Calculated properties

Task: estimate the r²SCAN result for a Ga–Zn defect pair (GaZn–ZnGa) in indium gallium zinc oxide [P2/m] (row-ordered Ga/Zn, charge state 0) (remark: such values missed their lab check, which had only other elements).
Answer: initial-state Zn 2p core-level binding energy shift relative to the pristine crystal for an atom 1.6 Å from the defect center -0.03 eV, initial-state Ga 2p core-level binding energy shift relative to the pristine crystal for an atom 1.6 Å from the defect center 0.12 eV, initial-state Ga 2p core-level binding-energy shift relative to the perfect crystal (single atom 2.8 Å from the defect center, lower value of the 2 inequivalent sites at that distance) -0.11 eV, Ga 2p BE(defective) − BE(pristine), initial state only, single atom, higher-valued of 2 kinds of site at 2.8 Å from the defect centre 0.13 eV, initial-state Zn 2p core-level binding-energy shift relative to the perfect crystal (single atom 2.8 Å from the defect center, lower value of the 2 inequivalent sites at that distance) -0.12 eV and Zn 2p BE(defective) − BE(pristine), initial state only, single atom, higher-valued of 2 kinds of site at 2.8 Å from the defect centre 0.10 eV

Task: estimate the r²SCAN result for an Al–N defect pair (AlZn–NO) in zinc(II) oxide (in the q = 0 charge state) (remark: such values missed their lab check, which had only other elements).
Answer: initial-state Zn 2p core-level binding energy shift relative to the pristine crystal for an atom 2.4 Å from the defect center -0.17 eV, initial-state Zn 2p core-level binding-energy shift relative to the perfect crystal, averaged over 2 atoms 2.5 Å from the defect center -0.17 eV, initial-state Zn 2p core-level binding energy shift relative to the pristine crystal for an atom 3.0 Å from the defect center 0.13 eV, initial-state Zn 2p core-level binding-energy shift relative to the perfect crystal, averaged over 4 atoms 3.3 Å from the defect center 0.19 eV, initial-state Zn 2p core-level binding-energy shift relative to the perfect crystal, averaged over 2 atoms 3.8 Å from the defect center 0.20 eV and initial-state Zn 2p core-level binding-energy shift relative to the perfect crystal, averaged over 2 atoms 4.0 Å from the defect center 0.20 eV